{"formula": "hydroxylated wurtzite ZnO(0001) with 5.6×10¹⁴ cm⁻² bridging OH groups", "case": "reaction O-H* + InEt3 → O-InEt2* + C2H6 (first ligand exchange), 1.08 nm² cell", "xc": "r2SCAN+rVV10", "remark": "this method missed its lab check on barriers; the polar slab has an unscreened field", "activation barrier (from an intermediate) [eV]": 0.76, "transition-state energy (relative to the separated reactants) [eV]": -1.31, "reverse barrier (from the adsorbed products) [eV]": 1.28}
{"formula": "diamond cubic silicon", "sg": "Fd-3m", "case": "As in an interstitial position (As_{i}), in the lowest form on its migration path", "xc": "DD-r2SCAN", "remark": "the same calculation in r2SCAN missed its lab check", "lowest principal value of the elastic dipole (positive if it expands the crystal) (charge -1, Fermi level at the valence band top) [eV]": 3.5, "middle principal value of the elastic dipole (positive if it expands the crystal) (charge -1, Fermi level at the valence band top) [eV]": 6.2, "highest principal value of the elastic dipole (positive if it expands the crystal) (charge -1, Fermi level at the valence band top) [eV]": 24.3}
{"formula": "aqueous [Zn(C3H3O4)(H2O)5]⁺", "case": "octahedral, singlet, ligand bound by 1 carboxyl O, protonated at carboxyl O; ligand, in any protonation state: malonate", "xc": "B3LYP-D4/C-PCM with 12 explicit outer waters", "mean bond length from Zn to the ligand's carboxyl O [Å]": 2.118, "mean bond length from Zn to water [Å]": 2.146, "number of hydrogen bonds donated to the outer waters": 8, "number of hydrogen bonds accepted from the outer waters": 8}
{"formula": "W in place of one Ni atom 0.7 Å below the Ni-terminated δ-Ni2Si(100) surface", "case": "axes b < a < c", "xc": "RPBE on rescaled rev-vdW-DF2 geometries", "remark": "the same calculation in rev-vdW-DF2 missed its lab check on pure metals", "segregation energy (from the like site 3.8 Å deep, negative if this site is favored) [eV]": 0.46}
{"formula": "Sr4Ti3O10 in the Ruddlesden-Popper structure", "case": "(001) film at +0.5% biaxial strain, space group Cmce, the ideal Ruddlesden-Popper cell's axes a ≤ b, single domain at 0 K and fixed strain", "xc": "LDA", "remark": "the same calculation in r2SCAN+rVV10 missed its lab check; functionals disagree on whether it's polar; its symmetry isn't settled", "lowest principal static permittivity": 33.9, "middle principal static permittivity": 395, "highest principal static permittivity": 461}
{"formula": "V_Sn in free-standing monolayer SnO", "xc": "r2SCAN+rVV10 + spin-orbit coupling", "remark": "the same atoms are lower as another defect; an unsure charge correction; such values missed their lab check", "transition level above valence band (+2/+1) [eV]": -0.64, "transition level below conduction band (+2/+1) [eV]": 4.05, "transition level relative to the vacuum level (+2/+1) [eV]": -6.50}
{"formula": "O-precovered Ir(111) (7.8 O per nm²) with adsorbed NH3", "case": "1.03 nm² cell", "xc": "RPBE//rev-vdW-DF2", "remark": "the same calculation in rev-vdW-DF2 missed its lab check on clean surfaces", "adsorption energy (negative if bound) [eV]": -0.59, "change in adsorption energy from the clean surface (positive if weaker) [eV]": 0.15}
{"formula": "gas-phase dissociative ionization e⁻ + W(OMe)2 → W(OMe) + OCH3⁺ (rearranged) + 2 e⁻", "xc": "CCSD(T)//ωB97X-D3(BJ)", "remark": "not checked against measurements; a ground state's spin is unsure", "thermochemical threshold energy at 0 K [eV]": 12.34}
{"formula": "β-Si3N4(0001) with 6.0 OH and 6.0 NH per nm², carrying the product of Ru(dmbd)(CO)3 → Ru(dmbd)(CO)2* + CO", "case": "reaction Ru(dmbd)(CO)2* + H2 → Ru(dmbd)(CO)(H2)* + CO, 1.50 nm² cell, gas at 10 Pa", "xc": "transition-state theory on HSE06-D3(BJ)//r2SCAN+rVV10", "remark": "not checked against measurements; the adsorbed and transition states count from slightly different forms of the surface; the reference surface relaxed to a lower form; the slab has a lower form", "log10 of the rate constant of the reaction from the adsorbed state in s⁻¹ (250 °C)": -4.4}
{"formula": "the reaction CH3C(C)CHC(C)CH2* → CH3C(C)CHC(C)CH* + H* on Ru(0001)", "xc": "rev-vdW-DF2", "remark": "this method missed its lab check", "activation barrier from the adsorbed reactant [eV]": 0.75}
{"formula": "CH3C(N)NCH(CH)CH2(ads) → CH3C(N)N(ads) + CH2CHCH(ads) on mixed-terminated (Al/Co) CoAl(110)", "xc": "harmonic transition-state theory on RPBE//rev-vdW-DF2", "log10 of the forward rate constant in s⁻¹ (200 °C)": 7.7, "log10 of the forward rate constant in s⁻¹ (300 °C)": 8.7, "log10 of the forward rate constant in s⁻¹ (400 °C)": 9.4, "log10 of the backward rate constant in s⁻¹ (300 °C, per site at unit coverages)": 2.6}
{"formula": "ZrCuGe", "sg": "Pnma", "case": "r2SCAN structure, axes b < a < c", "xc": "HSE", "mean Fermi velocity [×10⁵ m/s]": 4.85}
{"formula": "CF3C(O)2CHC(O)O* dissociation to CF3C(O)2CHCO* + O* at the (111) surface of copper", "xc": "r2SCAN+rVV10//rev-vdW-DF2", "remark": "not checked against measurements", "reaction energy (each species adsorbed separately) [eV]": 0.52}
{"formula": "diamond (carbon)", "case": "As in an interstitial position (As_{i}), charge +2, 1 unpaired electron, no free-carrier scattering, 1e20 defects/cm³", "xc": "HSE06 (partly with r2SCAN force constants) + T-matrix and Boltzmann transport", "remark": "the same calculation in r2SCAN missed its lab check on dopants that give free carriers; leaves out scattering by the defect's spin or reorientation; from a small supercell, whose images affect the defect strongly", "mean phonon-defect scattering rate (4 THz) [ns⁻¹]": 4.4, "mean phonon-defect scattering rate (6 THz) [ns⁻¹]": 220, "mean phonon-defect scattering rate (8 THz) [ns⁻¹]": 490, "mean phonon-defect scattering rate (12 THz) [ns⁻¹]": 280, "mean phonon-defect scattering rate (16 THz) [ns⁻¹]": 200, "mean phonon-defect scattering rate (24 THz) [ns⁻¹]": 160}
{"formula": "gas-phase dissociative electron attachment e⁻ + ZrCp(OH)2 → ZrCp(OH) + OH⁻", "xc": "B2GP-PLYP-D3(BJ)//ωB97X-D3(BJ)", "remark": "not checked against measurements", "thermochemical threshold energy at 0 K [eV]": 3.74}
{"formula": "isolated system of one neutral manganese atom and one neutral ruthenium atom", "case": "lowest electronic state found, spin-unrestricted", "xc": "scalar-relativistic r2SCAN", "net number of unpaired spins (0.6 Å apart)": 3, "net number of unpaired spins (0.7 Å apart)": 3, "net number of unpaired spins (0.8 Å apart)": 3, "net number of unpaired spins (0.9 Å apart)": 3, "net number of unpaired spins (1 Å apart)": 3, "net number of unpaired spins (1.1 Å apart)": 3}
{"formula": "rhodium metal", "sg": "Fm-3m", "case": "vacancy (VRh), in a larger cell of 256 sites", "xc": "r²SCAN", "remark": "this method missed its lab check on diffusion in compounds, but not in pure metals", "formation energy [eV]": 1.78}
{"formula": "reaction SiOCH3* → CH3O* + Si* on Si-terminated HfSi(210) (axes b < c < a)", "xc": "rev-vdW-DF2", "remark": "not checked against measurements", "reaction energy (each species adsorbed separately) [eV]": -0.24}
{"formula": "perovskite SrTiO3 with 1 La for Sr and 1 Na for Sr in 4 formula units", "case": "lowest arrangement found, stress-free, space group P1, pseudocubic axes a ≤ b ≤ c", "xc": "PBEsol on r2SCAN+rVV10 geometries", "remark": "not checked against measurements; its symmetry isn't settled", "mean Born effective charge of La along a [e]": 4.20, "mean Born effective charge of La along b [e]": 4.07, "mean Born effective charge of La along c [e]": 4.18, "mean Born effective charge of Ti along a [e]": 7.14, "mean Born effective charge of Ti along b [e]": 7.12, "mean Born effective charge of Ti along c [e]": 6.99}
{"formula": "4H-silicon carbide", "case": "O atom occupying a C lattice site next to O in an interstitial position (O_{C}–O_{i}), 4H polytype, charge +1, spin 1/2, on the hexagonal site of C, about Cs symmetry, nucleus: Si with 4 C at 1.86 to 1.89 Å, 2.97 Å from the atom with the most spin, mean of 2 alike", "xc": "r2SCAN on HSE06 geometries", "remark": "this charge is never the stable one", "net spin on the atom (in its Voronoi cell) [electrons]": 0.016}
{"formula": "NbAs", "sg": "I41md", "case": "free-standing 0.43 nm diameter [110] nanowire, 4 atoms per repeat, as Nb2As2", "xc": "r²SCAN", "remark": "not checked against measurements; magnetic here, unlike the bulk, perhaps spuriously", "excess energy over the bulk crystal (0 K) [eV/atom]": 1.684, "excess energy per nominal surface area (0 K) [J/m²]": 1.63}
{"formula": "surface decomposition of MoO2Br* to MoOBr* + O* on the Si termination of tetragonal-phase MoSi2(112)", "xc": "RPBE//rev-vdW-DF2", "remark": "this method puts whole depositions too far uphill; the surface itself rearranges", "reaction energy (each species adsorbed separately) [eV]": -0.02}
{"formula": "gaseous Fe(CO)3(N2)⁺", "case": "quartet, cation of: tricarbonyl(dinitrogen)iron", "xc": "ωB97M-V//ωB97X-D3(BJ)", "remark": "a ground state's spin is unsure", "electronic energy of the doublet relative to the quartet [eV]": 0.23}
{"formula": "N_O defect in a-In-Ga-O (In/Ga = 1/1)", "case": "at an O site originally bonded to Ga at 1.82 Å, Ga at 2.01 Å, In at 2.16 Å, In at 2.20 Å", "xc": "r²SCAN", "remark": "a learned potential made the glass; not checked against measurements, and a related check on crystals missed; a single hole may be bound too weakly; one site in one model", "transition level below conduction band (+1/0) [eV]": -0.48, "transition level above valence band (+1/0) [eV]": 1.95}